Calculated properties

Formula, Symmetry, System, Theory, Result
GeSi2O6, C222, "biaxial ε∥ = +1.6%, (001) plane", PBEsol, "energy relative to the unstrained cell 2.586 meV/atom; mean in-plane stress, positive in tension 1.862 GPa"
MnFe, Pm-3m, -3% uniaxial strain along [111], MACE-MPA-0 (machine-learned potential), "energy relative to the unstrained cell 10.77 meV/atom; uniaxial stress, positive in tension -10.94 GPa"
ScIn3N4, P3m1, +1.6% biaxial strain in the (0001) plane, PBE, "energy relative to the unstrained cell 5.374 meV/atom; mean in-plane stress, positive in tension 3.447 GPa"
rubidium-intercalated graphite (RbC8), -, -1.2% axial strain in the [010] direction, PBE, "energy relative to the unstrained cell 3.878 meV/atom; uniaxial stress, positive in tension -6.963 GPa"
MgGeO3, Cm, +1.5% shear strain between [010] and [100], PBE, energy relative to the unstrained cell 0.552 meV/atom; shear stress 1.026 GPa
Fe3TeO6, R3, +1.5% axial strain in the [0001] direction, SevenNet-0 (machine-learned potential), "energy relative to the unstrained cell 0.815 meV/atom; uniaxial stress, positive in tension 1.507 GPa"
Al3NP2, P3m1, "biaxial ε∥ = +1.5%, (0001) plane", r2SCAN, "energy relative to the unstrained cell 5.000 meV/atom; mean in-plane stress, positive in tension 3.153 GPa"
Sn4SSe2Te, Pmm2, "biaxial ε∥ = -1%, (001) plane", PBEsol, "energy relative to the unstrained cell 1.976 meV/atom; mean in-plane stress, positive in tension -1.071 GPa"